We ran r2SCAN+rVV10 with HSE06 band edges on the chalcopyrite AgGaTe2(103)/chalcopyrite CuAlTe2(103) heterointerface, fit 2 (remark: not checked against measurements) and found that its valence band discontinuity ΔE_v (positive if higher in AgGaTe2) is 0.14 eV and its conduction band discontinuity ΔE_c (positive if higher in AgGaTe2) is -0.91 eV. When C2/m Sr2Ru3O10(10-1) on Fd-3m Ge(100) is calculated with r2SCAN+rVV10, the closest atomic contact across the interface is 1.76 angstrom and the potential step due to the interface dipole is 0.60 eV. When an amorphous GeO2/SiGe stack is calculated with r²SCAN (remark: a learned potential made the glass; this method failed its lab check), the insulator mass density ρ is 3.559 g cm⁻³ and the ε_inf (insulator) is 2.553. We ran r2SCAN with HSE06 band edges on the GaN(0001)–RuGa interface (remark: this method failed its lab check) and found that its barrier height Φ_Bn is 1.06 eV and its barrier height Φ_Bp is 2.09 eV. When amorphous Ge0.7Zr0.3O2 on GaN is calculated with dielectric-dependent PBE0 (remark: a learned potential made the glass), the calculated E_g of the dielectric is 6.341 eV. When P-4m2 Ga2AsP(100) [zincblende (110)] on P-4m2 AlInP2(100) [zincblende (110)] is calculated with r2SCAN+rVV10 with HSE06 band edges (remark: not checked against measurements), the valence band discontinuity ΔE_v (positive if higher in Ga2AsP) is 0.50 eV and the conduction band discontinuity ΔE_c (positive if higher in Ga2AsP) is 0.07 eV. We ran a dielectric-dependent hybrid+SOC on the interface of SrZrO3 with CaHfO3 on CaHfO3(001) and found that its valence band discontinuity ΔE_v (positive if higher in SrZrO3) is -0.117 eV, its calculated bandgap of SrZrO3 is 5.896 eV and its calculated bandgap of CaHfO3 is 6.698 eV. When amorphous HfSiO4 with an Al3Mo overlayer is calculated with r²SCAN (remark: a learned potential made the glass; this method failed a lab check: effective work function on HfO₂), the effective workfunction Φ_eff is 3.961 eV. We ran r2SCAN+rVV10 with HSE06 band edges on the tetragonal Ga2Te5(121)/orthorhombic PbZrO3(001) heterointerface and found that its valence band discontinuity ΔE_v (positive if higher in Ga2Te5) is 1.03 eV and its conduction band discontinuity ΔE_c (positive if higher in Ga2Te5) is -1.01 eV. We ran r2SCAN with HSE06 band edges on the AlP(001)–TaMoN interface (remark: this method failed its lab check) and found that its barrier height Φ_Bn is 0.66 eV and its barrier height Φ_Bp is 1.60 eV. When CoAl(110) bonded to TiO2(101) (rutile structure) is calculated with r2SCAN+rVV10 with HSE06 band edges, the barrier height Φ_Bn is 0.52 eV. We ran r2SCAN with HSE06 band edges on VRh3 on AlGaN2(10-10) (remark: this method failed its lab check) and found that its barrier height Φ_Bn is 2.22 eV and its barrier height Φ_Bp is 1.96 eV. When a rhombohedral Bi(01-12) contact to monoclinic TiS3(001) is calculated with r2SCAN+rVV10 with HSE06 band edges (remark: this method failed a lab check: a barrier's change between two metals on one substrate), the barrier height Φ_Bn is 0.24 eV and the barrier height Φ_Bp is 0.84 eV. When a MoxW1−xS2 (x = 0.5)/WTeS heterobilayer is calculated with r2SCAN+rVV10 with HSE06 band edges, the conduction band discontinuity ΔE_c (positive if higher in Mo0.5W0.5S2) is 0.355 eV. We ran r2SCAN+rVV10 on fluorite-type PrH2(110)/cubic La2Hf2O7(110) (remark: this method failed a lab check: work of separation) and found that its work of separation W_sep is 1.32 J m-2. When the Si(111)–W5Si3 interface is calculated with r2SCAN with HSE06 band edges (remark: this method failed its lab check), the barrier height Φ_Bn is 0.45 eV and the barrier height Φ_Bp is 0.67 eV.